First-principles data

We ran r2SCAN on oxygen vacancy with 2 incorporated fluorine atoms near the interface of amorphous Al2O3 on amorphous InGaZn4O7 (0.1 Å into the a-Al2O3 from interface 1) (remark: one site in one model; a nearby site is lower; a lower state of another sort isn't counted; a lower structure may be missing; not checked against measurements) and found that its binding energy (positive if bound) relative to 2 separate atoms of interstitial F 3.7 Å into the amorphous Al2O3 (Fermi level at the VBM of amorphous InGaZn4O7) is 3.20 eV, its binding energy (positive if bound) relative to 2 separate atoms of interstitial F 3.7 Å into the amorphous Al2O3 (Fermi level at mid-gap of amorphous InGaZn4O7) is 3.20 eV and its binding energy (positive if bound) relative to 2 separate atoms of interstitial F 3.7 Å into the amorphous Al2O3 (Fermi level at the CBM of amorphous InGaZn4O7) is 3.20 eV.